DFT results

Compound & Space group & System & Functional & WF [eV] \\
\hline
Fe$_{5}$Co$_{4}$Ge (100) & #12 & 23.0 Å film & r²SCAN & 4.30 \\